- yttrium at the coincidence-lattice interface of copper (111) with the aluminum-terminated (0001) face of α-phase Al₂O₃, A = 0.72 nm² per solute, coincidence lattice of 13:4 surface meshes, azimuthal rotation 13.9°, Al₂O₃ strained by -4.2% and -4.2%: r2SCAN (remark: not checked against measurements; an idealized interface, with no sites tried inside the Al2O3; the cell's two interfaces act on each other across the thin layer; a lower, rearranged form isn't counted) minimum segregation energy over all sites, relative to a substitutional site in bulk Cu (negative if bound) -3.45 eV
- Si at the coincidence interface of Cu(001) with TiN(001), substituting on the most compressed Cu site, one solute atom per 0.83 nm², matched at 13:9 surface cells, rotated by 33.7°, TiN strained by 1.5% and 1.5%: r2SCAN (remark: not checked against measurements; an idealized interface, with no sites tried inside the TiN) energy change on moving the solute from a substitutional site in bulk Cu to the segregation site -0.20 eV
- zirconium solute at the Σ7 CSL symmetric tilt boundary (321)[1̄11] in fcc copper, Cu substitutional site, 1.1 Å off the boundary plane, 1 solute/0.96 nm²: r2SCAN (remark: this method missed its lab check) energy change on moving the solute from a substitutional site in bulk Cu to the segregation site -0.85 eV
- W at the Cu(111)/C-terminated 3C-SiC(1̄1̄1̄) coincidence interface, A = 0.72 nm² per solute, coincidence lattice of 13:9 surface meshes, azimuthal rotation 13.9°, SiC strained by -1.4% and -1.4%: r2SCAN (remark: not checked against measurements; an idealized interface, with no sites tried inside the SiC) minimum segregation energy over all sites, relative to a substitutional site in bulk Cu (negative if bound) -0.86 eV
- Pd at the coincidence boundary between Cu (111) and hexagonal wurtzite AlN (0001̄) terminated by N, A = 0.72 nm² per solute, coincidence lattice of 13:9 surface meshes, azimuthal rotation 13.9°, AlN strained by -2.2% and -2.2%: r2SCAN (remark: not checked against measurements; an idealized interface, with no sites tried inside the AlN; the cell's two interfaces act on each other across the thin layer) minimum segregation energy over all sites, relative to a substitutional site in bulk Cu (negative if bound) -0.05 eV